DFT results

Compound; System; Functional; Remark; Result
isolated In⁰–Bi⁰ atom pair; lowest-energy electronic solution found, vs. two non-interacting atoms; scalar-relativistic ωB97M-V; "not checked against measurements; lacks spin-orbit coupling, which matters here"; "V(r = 2 Å) 4.058 eV; V(r = 2.2 Å) 1.026 eV; V(r = 2.4 Å) -0.556 eV; V(r = 2.6 Å) -1.153 eV"
isolated N⁰–W⁰ atom pair; lowest-energy electronic solution found, vs. two non-interacting atoms; scalar-relativistic r2SCAN; "not checked against measurements; lacks spin-orbit coupling, which matters here"; "V(r = 0.8 Å) 134.1 eV; V(r = 0.9 Å) 74.59 eV; V(r = 1 Å) 40.34 eV; V(r = 1.1 Å) 20.26 eV; V(r = 1.2 Å) 8.245 eV; V(r = 1.3 Å) 1.082 eV"
isolated La⁰–Hg⁰ atom pair; lowest-energy electronic solution found, vs. two non-interacting atoms; scalar-relativistic MP2; not checked against measurements; "V(r = 0.45 Å) 6594.1 eV; V(r = 0.5 Å) 4782.3 eV; V(r = 0.6 Å) 2647.6 eV; V(r = 0.7 Å) 1529.7 eV; V(r = 0.8 Å) 928.8 eV; V(r = 0.9 Å) 577.7 eV"
isolated Ru⁰–Ir⁰ atom pair; lowest-energy electronic solution found, vs. two non-interacting atoms; scalar-relativistic MP2; "not checked against measurements; lacks spin-orbit coupling, which matters here; less sure, as one determinant describes the pair poorly; far from CCSD(T), as second order isn't enough"; V(r = 2 Å) -4.164 eV
isolated Cu⁰–Pt⁰ atom pair; lowest-energy electronic solution found, vs. two non-interacting atoms; scalar-relativistic LDA; "not checked against measurements; lacks spin-orbit coupling, which matters here"; "V(r = 1.6 Å) 5.355 eV; V(r = 1.8 Å) -0.860 eV; V(r = 2 Å) -3.040 eV; V(r = 2.2 Å) -3.522 eV"
isolated Mo⁰–Os⁰ atom pair; lowest-energy electronic solution found, vs. two non-interacting atoms; scalar-relativistic Hartree-Fock; "not checked against measurements; lacks spin-orbit coupling, which matters here"; "V(r = 1.8 Å) 5.585 eV; V(r = 2 Å) 2.762 eV"
isolated Cs⁰–Pt⁰ atom pair; lowest-energy electronic solution found, vs. two non-interacting atoms; scalar-relativistic PBE0; "not checked against measurements; lacks spin-orbit coupling, which matters here"; "V(r = 1.2 Å) 136.9 eV; V(r = 1.3 Å) 86.68 eV; V(r = 1.4 Å) 54.68 eV; V(r = 1.5 Å) 34.04 eV; V(r = 1.6 Å) 20.61 eV; V(r = 1.8 Å) 6.230 eV"
an isolated pair of neutral Ca and Zn atoms; lowest electronic state found, relative to the separate atoms; scalar-relativistic PBE0; not checked against measurements; "V(r = 1.1 Å) 58.22 eV; V(r = 1.2 Å) 39.19 eV; V(r = 1.3 Å) 26.88 eV; V(r = 1.4 Å) 18.91 eV; V(r = 1.5 Å) 13.68 eV; V(r = 1.6 Å) 10.18 eV"
isolated P⁰–Zr⁰ atom pair; lowest-energy electronic solution found, vs. two non-interacting atoms; scalar-relativistic CCSD(T); not checked against measurements; "V(r = 0.25 Å) 6739.6 eV; V(r = 0.3 Å) 4397.6 eV; V(r = 0.35 Å) 3038.8 eV; V(r = 0.4 Å) 2194.7 eV; V(r = 0.45 Å) 1600.0 eV; V(r = 0.5 Å) 1164.9 eV"
isolated Co⁰–Sr⁰ atom pair; lowest-energy electronic solution found, vs. two non-interacting atoms; scalar-relativistic MP2; "not checked against measurements; less sure, as one determinant describes the pair poorly; far from CCSD(T), as second order isn't enough"; "V(r = 1.6 Å) 2.363 eV; V(r = 1.8 Å) 0.027 eV"
isolated Al⁰–Mn⁰ atom pair; lowest-energy electronic solution found, vs. two non-interacting atoms; scalar-relativistic r2SCAN; not checked against measurements; "V(r = 0.15 Å) 11077.6 eV; V(r = 0.2 Å) 6324.6 eV; V(r = 0.25 Å) 4014.4 eV; V(r = 0.3 Å) 2703.3 eV; V(r = 0.35 Å) 1825.7 eV; V(r = 0.4 Å) 1267.8 eV"
isolated C⁰–Al⁰ atom pair; lowest-energy electronic solution found, vs. two non-interacting atoms; scalar-relativistic Hartree-Fock; not checked against measurements; "V(r = 1.3 Å) 5.940 eV; V(r = 1.4 Å) 2.789 eV; V(r = 1.5 Å) 0.464 eV; V(r = 1.6 Å) -1.033 eV"
isolated Be⁰–Rb⁰ atom pair; lowest-energy electronic solution found, vs. two non-interacting atoms; scalar-relativistic PBE0; not checked against measurements; "V(r = 0.8 Å) 94.55 eV; V(r = 0.9 Å) 64.32 eV; V(r = 1 Å) 43.91 eV; V(r = 1.1 Å) 30.13 eV; V(r = 1.2 Å) 20.92 eV; V(r = 1.3 Å) 14.72 eV"
isolated Li⁰–C⁰ atom pair; lowest-energy electronic solution found, vs. two non-interacting atoms; scalar-relativistic CCSD(T); not checked against measurements; "V(r = 1.2 Å) 2.579 eV; V(r = 1.3 Å) 0.585 eV; V(r = 1.4 Å) -0.748 eV; V(r = 1.5 Å) -1.608 eV"
isolated C⁰–Fe⁰ atom pair; lowest-energy electronic solution found, vs. two non-interacting atoms; scalar-relativistic MP2; not checked against measurements; V(r = 0.8 Å) 47.09 eV
isolated F⁰–Xe⁰ atom pair; lowest-energy electronic solution found, vs. two non-interacting atoms; scalar-relativistic Hartree-Fock; not checked against measurements; "V(r = 0.5 Å) 957.3 eV; V(r = 0.6 Å) 551.6 eV; V(r = 0.7 Å) 340.5 eV; V(r = 0.8 Å) 216.3 eV; V(r = 0.9 Å) 134.7 eV; V(r = 1 Å) 82.52 eV"